Simulation summary

Calculations on the reaction CH3O3S* + H2O → MeSO3H + OH* at a full inhibitor layer of methanesulfonic acid (bound by MeSO3H + OH* → CH3SO3* + H2O; 3.4 per nm²) on a-SiO₂ with a surface OH coverage of 4.1 per nm² (1.45 nm² surface unit cell) with ωB97M-V//r2SCAN+rVV10 (remark: r2SCAN+rVV10 missed its lab check on layers' densities and losses; one patch of a glass that a learned potential made; the slab has a lower form) yield an activation energy from the adsorbed state of 0.95 eV, a TS energy relative to separated reactants of 0.37 eV, a reaction energy with the products still adsorbed, referenced to the separated reactants of -0.32 eV, a reaction energy including product desorption, relative to the separated reactants of 0.56 eV, an energy of the separated products relative to the separated reactants, with surface annealing of 0.31 eV and a desorption energy of the gaseous by-product of 0.87 eV.
With rev-vdW-DF2//r2SCAN+rVV10, we obtain for the reaction C6H4N3* + H2 → benzotriazole + H* at a full inhibitor layer of benzotriazole (bound by benzotriazole + NH2* → C6H4N3* + NH3; 3.4 per nm²) on amorphous Si3N4 with 4.3 NH2 and 4.3 NH per nm² (1.16 nm² cell) (remark: r2SCAN+rVV10 missed its lab check on layers' densities and losses; its edge-sharing tetrahedra may be unusually reactive; one patch of a glass that a learned potential made; the slab has a lower form) an activation energy from the adsorbed state of 2.33 eV, a TS energy relative to separated reactants of 2.19 eV, a reaction energy with the products still adsorbed, referenced to the separated reactants of 0.22 eV, a reaction energy including product desorption, relative to the separated reactants of 1.09 eV and a desorption energy of the gaseous by-product of 0.87 eV.
With rev-vdW-DF2//r2SCAN+rVV10, we obtain for the reaction GeH3C4H9(g) → GeH2C4H9* + H* (dissociative adsorption) at two bonded surface atoms (bare Si and bare Si) on H/Si(110) surface, H-covered everywhere but the reaction site (surface cell area 1.25 nm²) (remark: r2SCAN+rVV10 missed its lab check on barriers) an activation barrier relative to the adsorbed state of 0.43 eV, a transition state energy with respect to the isolated reactants of -0.22 eV and an energetic span δE, max(E_j − E_i) with state j after state i of 0.43 eV.
Calculations on the reaction O-H* + GeCl4 → O-GeCl3* + HCl on a-Al₂O₃ with a surface OH coverage of 7.2 per nm² (1.11 nm² surface unit cell) with optB88-vdW//r2SCAN+rVV10 (remark: r2SCAN+rVV10 missed its lab check on barriers; includes a surface proton's move; one patch of a glass that a learned potential made; the slab has a lower form) yield an activation energy from the adsorbed state of 0.22 eV.